Computed values

We ran DFT-r2SCAN on intermetallic LaSr₄ in R-3m and found that its ΔHf is 0.11 eV atom⁻¹.

We ran HISS on ZnScSe₂ (zinc scandium selenide) in R-3m (on the lattice of MgScSe2) and found that its density of states N(E) averaged over approximately EF ± 0.2 eV is 0.383 states/eV per atom and its Fermi-surface average of vF is 4.157 10⁵ m/s.

When HfZr3Nb2N6 in P-6m2 is calculated with DFT-r2SCAN, the a-axis length is 3.097 angstrom, the c-axis lattice parameter is 16.58 angstrom, the ρ_calc is 8.707 g/cm³ and the average nearest-neighbor distance ⟨dNN⟩ is 2.242 angstrom.

We ran DFT-PBEsol on Cd₄BeSe₃Te₂ in Imm2 and found that its lowest q = 0 optical phonon frequency ν_opt (minus sign if imaginary) is 27.69 cm-1.

We ran PET-MAD-S 1.6 (machine-learned potential) on ordered Ba₀.₅Ca₀.₅S in R-3m (-0.8% biaxial strain in the (0001) plane) (remark: without LO-TO splitting) and found that its highest optical phonon frequency at Γ is 258 cm-1.

When Lu5N4 in R-3m is calculated with PET-OMAD-S (machine-learned potential) (remark: doubtful: it includes the strain energy of another functional's geometry), the ΔHf is -1.51 eV atom⁻¹.

When intermetallic HfCu₄Zn in F-43m is calculated with HISS+SOC, the bulk elastic modulus is 137 GPa.

We ran DFT-HSE06 on LiZrIrGe in F-43m and found that its theoretical energy band gap is 2.32 eV.

We ran TASK on AlB₂N₃ in P6₃mc and found that its theoretical minimum direct band gap is 6.527 eV.

We ran DFT-PBEsol on Ag₃BiSe₄ (silver bismuth selenide) in C2/m (remark: without LO-TO splitting) and found that its highest optical phonon frequency at Γ is 195 cm-1.

When N3SO2F in Cc (at 0.5 GPa) is calculated with r2SCAN+D3(BJ), the lowest q = 0 optical phonon frequency ν_opt (minus sign if imaginary) is 52.30 cm-1.

We ran DFT (LDA) on NiPd₃Si₈ (nickel palladium silicide) in Pm-3m and found that its highest zone-center phonon frequency of the computed cell is 382.6 cm-1.

When PtCaAs₂O₈ in C2/m is calculated with DFT-PBEsol, the static εr is 15.1.

When intermetallic Ti₂NbAu in P4/mmm is calculated with DFT-PBEsol, the density of states N(E) averaged over approximately EF ± 0.2 eV is 1.083 states/eV per atom, the Fermi-surface average of vF is 3.198 10⁵ m/s, the isotropic shear modulus μ (Hill approximation) is 49.43 GPa, the polycrystalline Young's modulus (Hill) is 134.0 GPa, the elastic stiffness constant C11 is 194.0 GPa and the elastic stiffness constant C12 is 151.7 GPa.

When intermetallic YZrInGa in P4mm is calculated with HISS, the theoretical energy band gap is 0.00 eV.

When ZrTi3Si4 in Cm (+2% uniaxial strain along [100]) is calculated with DFT-r2SCAN, the density of states N(E) averaged over approximately EF ± 0.2 eV is 0.358 states/eV per atom, the energy relative to the unstrained structure is 3.193 meV/atom and the applied uniaxial stress (σ > 0 for tension) is 3.299 GPa.

We ran DFT (LDA) on PdTl₂F₆ (palladium thallium fluoride) in Fm-3m (-2.25% uniaxial strain along [110]) and found that its theoretical energy band gap is 1.20 eV.

We ran DFT-PBEsol on purple plague (AuAl2) in Fm-3m (remark: without LO-TO splitting) and found that its highest optical phonon frequency at Γ is 264 cm-1.

We ran DFT-PBEsol on full-Heusler Co₂MnSi (+1% biaxial strain in the (001) plane) and found that its density of states N(E) averaged over approximately EF ± 0.2 eV is 0.310 states/eV per atom, its Fermi-surface average of vF is 5.030 10⁵ m/s, its DOS spin polarization near EF is 98.21 %, its maximum site-projected spin moment is 2.924 μB, its energy relative to the unstrained structure is 2.015 meV/atom and its mean biaxial stress (tension positive) is 3.107 GPa. When unstrained Co2MnSi (Heusler, Fm-3m) is measured, the ordered moment is 3.57 μB (for Mn).

We ran HSE12s on SnCdCu₂Se₂Te₂ in Fmm2 (remark: doubtful) and found that its theoretical minimum direct band gap is 0.689 eV.

We ran PET-OMAD-S (machine-learned potential) on intermetallic La₂PdIrIn₄ in Amm2 and found that its ΔHf is -0.67 eV atom⁻¹.

When Cs2AuBr in R3m (on the lattice of Cs2AuI) is calculated with DFT-HSE06, the theoretical minimum direct band gap is 3.632 eV.

We ran TASK on Cd₅SnS₂Te₄ in Cm (on the lattice of SnGe5S2Te4) and found that its theoretical energy band gap is 0.00 eV.

When SrMn₂P₂ (strontium manganese phosphide) in P-3m1 is calculated with PBEsol+DMFT, the max. long-lived d moment (PM state) is 1.970 μB and the largest instantaneous d-electron local moment is 2.652 μB.

When Y₂O₃ (yttrium oxide) in C2/m is calculated with DFT-PBEsol, the ρ_calc is 5.659 g/cm³, the average nearest-neighbor distance ⟨dNN⟩ is 2.257 angstrom, the a-axis length is 6.297 angstrom, the b-axis length is 3.637 angstrom, the c-axis lattice parameter is 5.786 angstrom and the lattice angle β of the conventional cell is 90.02 degrees. As measured, Y2O3 (bcc, Ia-3) has a density of 5.03 g/cm³.

We ran WC on In₃Ga₂AlAs₆ (indium gallium aluminum arsenide) in C222 and found that its atomic volume is 25.7 Å³/atom.

When NaS (sodium sulfide) in R3m is calculated with TASK, the theoretical energy band gap is 2.32 eV.

When Tl₂AsBi in I-42d is calculated with DFT-PBEsol (remark: doubtful; metallic, and in good metals electrons carry most of the heat; the lattice part leaves out scattering by electrons, so may be too high), the average κL at 300 K is 0.496 W m⁻¹ K⁻¹, the κL perpendicular to c at 300 K is 0.529 W m⁻¹ K⁻¹ and the direction-averaged lattice contribution to the thermal conductivity at 300 K with every element isotopically pure is 0.496 W m⁻¹ K⁻¹.

We ran DFT-r2SCAN on Li₃SbS₄ in P-43m (+1% biaxial strain in the (001) plane, other dimensions held) and found that its energy relative to the unstrained structure is 0.923 meV/atom and its mean biaxial stress (tension positive) is 0.666 GPa.

When Pt2Mo-type Ni₂V in Immm is calculated with HSE12s, the lowest q = 0 optical phonon frequency ν_opt (minus sign if imaginary) is 175.7 cm-1.

We ran DFT (LDA) on InTi₄SiC₂ in P-6m2 and found that its ΔHf is -0.83 eV atom⁻¹.

When ordered In₀.₇₅Al₀.₂₅P₀.₂₅Sb₀.₇₅ in Amm2 is calculated with HSE12s, the atomic volume is 31.0 Å³/atom.